Computed values

Within GGA-PBEsol, O_N (next to 3 Hf and 3 Zr) in ZrHf3C3N (No. 8) (1/6 substitution) (remark: doubtful: it relaxed to a cell whose proportions differ from the given one's by over 8%) is found to have an energy of substitution of -1.67 eV. Within HSE06, the (110) surface of Ru4Ni (Immm) (8.6 Å film) (remark: doubtful: it includes the strain energy of another functional's geometry) is found to have a surface energy of 2.68 J m⁻². Within MS-PBEl, V_La^{0} in HfLaP2 (No. 166) (28-atom supercell, referenced to the pure elements) (remark: doubtful: it includes the strain energy of another functional's geometry) is found to have an E_form of 3.90 eV. Within r²SCAN, As substituting for S (next to 2 Ac and 1 Y) in Cs2AcYS4 (P2/m) (1 in 16) (remark: doubtful) is found to have a maximum atom-resolved spin moment of 0.565 Bohr magnetons. I_Se (site 2 of 7) in Pt2V2SSe7 (No. 6) (1/14 substitution) was studied in rVV10, where its near-Fermi-level density of states (DOS, window half-width ≈ 0.4 eV) equals 0.423 states/eV per atom, its spin polarization P close to the Fermi level equals 45.73 %, its net magnetic moment of the simulation cell (spin only) equals 4.707 Bohr magnetons and its maximum atom-resolved spin moment equals 1.256 Bohr magnetons. Within WC, a (10-10) slab of kotulskite (PdTe) (3.6 Å thick layer) (remark: doubtful: it includes the strain energy of another functional's geometry) is found to have a surface energy of 0.47 J m⁻². A (110) thin film of CuPt2Co (film thickness ~8 Å) was studied in HSE06, where its near-Fermi-level density of states (DOS, window half-width ≈ 0.2 eV) equals 0.354 states/eV per atom, its spin polarization P close to the Fermi level equals -3.26 % and its maximum atom-resolved spin moment equals 2.537 Bohr magnetons. A neutral Se vacancy (site 2 of 4) in TaNb2WSe8 (Imm2) (24-atom cell, from the pure elements) was studied in rVV10 (remark: doubtful: the cell's symmetry or starting geometry may have kept it from a lower structure), where its E_form equals 2.18 eV. Al3GaBAs5 (No. 44) was studied in PET-MAD-S 1.6 (machine-learned potential), where its θD from the mean sound velocity equals 407.8 K. C_i^{0} in Ru2YGeC (No. 63) (30-atom supercell) was studied in AM05, where its near-Fermi-level density of states (DOS, window half-width ≈ 0.4 eV) equals 0.499 states/eV per atom. Hf3CoGe2 (Pnma) was studied in PET-OMat-S (machine-learned potential), where its enthalpy of formation equals -0.63 eV atom⁻¹. Within r2SCAN+SOC, Ir2HfSc (No. 123) (remark: doubtful) is found to have a near-Fermi-level density of states (DOS, window half-width ≈ 0.4 eV) of 0.471 states/eV per atom. Within PBEsol+DMFT, Ti5TaIr2 (P-4m2) is found to have a largest lasting magnetic moment of any d shell in the paramagnetic regime of 0.192 Bohr magnetons and a largest instantaneous d-electron local moment of 1.624 Bohr magnetons. Within HSE06, a (10-10)-oriented ZnCu2AuY4 surface (No. 166) (5.7 Å thick layer) (remark: doubtful: it includes the strain energy of another functional's geometry) is found to have a surface energy of 1.19 J m⁻². Within GGA-PBEsol, Sn_Ge (6-fold site) in Ta10Ge7 (No. 162) (1/14 substitution) is found to have an energy of substitution of 2.36 eV. Within HSE06, Pb4Li4YGdCa2 (No. 12) is found to have a cell volume per atom of 25.3 Å³/atom. NiAs-type AlP was studied in HSE12s, where its near-Fermi-level density of states (DOS, window half-width ≈ 0.4 eV) equals 0.119 states/eV per atom. Within GGA-PBEsol, InPt2Sc2 (No. 127) is found to have a near-Fermi-level density of states (DOS, window half-width ≈ 0.4 eV) of 0.625 states/eV per atom. Within r2SCAN+SOC, V5Se4 (I4/m) is found to have a near-Fermi-level density of states (DOS, window half-width ≈ 0.4 eV) of 0.713 states/eV per atom. Within HSE06, Sb_As in La4GeAs2 (No. 122) (1/8 substitution) (remark: doubtful: it includes the strain energy of another functional's geometry) is found to have an energy of substitution of 0.56 eV. Within HSE12s, a (11-20)-oriented ZrSrPI surface (No. 160) (4.0 Å thick layer) (remark: doubtful: this k-mesh is coarse for a metal) is found to have an electron affinity (EA) of 2.59 eV. Within HSE06, a (1 1 0)-oriented Ni5Fe surface (No. 123) (6.9 Å thick layer) is found to have a theoretical band gap of 0.00 eV. The (10-10) surface of Rb2NaP (P63/mmc) (13.7 Å film) was studied in GGA-PBEsol, where its E_vac − EF equals 2.30 eV. Within HSE06, ZrLa3Sb5 (No. 193) is found to have a near-Fermi-level density of states (DOS, window half-width ≈ 0.4 eV) of 0.277 states/eV per atom. V_F^{0} in HfCs2F4Cl2 (No. 12) (36-atom supercell, referenced to the pure elements) was studied in r2SCAN+D3(BJ)-ATM, where its E_form equals 6.75 eV. Ga7BAs4Sb4 (No. 38) was studied in PBEsol0, where its theoretical largest eigenvalue gap in the neighborhood of the Fermi level equals 1.318 eV and its theoretical energy separation between the highest filled and lowest empty states equals 1.318 eV. Within r²SCAN, V_Pt^{0} (site 2 of 2) in Pt3Rb2S4 (No. 69) (36-atom supercell, referenced to the pure elements) is found to have an E_form of 1.92 eV. Rh_Ir in Cu3Ir4O12 (No. 204) (1/8 substitution) was studied in r²SCAN (remark: doubtful), where its near-Fermi-level density of states (DOS, window half-width ≈ 0.4 eV) equals 0.581 states/eV per atom, its spin polarization P close to the Fermi level equals 6.71 %, its net magnetic moment of the simulation cell (spin only) equals 6.546 Bohr magnetons and its maximum atom-resolved spin moment equals 0.376 Bohr magnetons. a (1 0 0)-oriented Co2RhIr surface (No. 119) (7.2 Å thick layer) was studied in vdW-DF-cx, where its total magnetic moment per atom equals 0.95 μ_B/atom. Ti3WC4 (No. 139) was studied in HSE06, where its near-Fermi-level density of states (DOS, window half-width ≈ 0.4 eV) equals 0.233 states/eV per atom. Within PET-OMAD-S (machine-learned potential), GaAl2InP2Sb2 (No. 1) is found to have an enthalpy of formation of -0.24 eV atom⁻¹. V_Rh^{0} in Rh2Mg2Sr (No. 139) (25-atom supercell, referenced to the pure elements) was studied in LDA (remark: doubtful: it includes the strain energy of another functional's geometry), where its E_form equals 0.53 eV.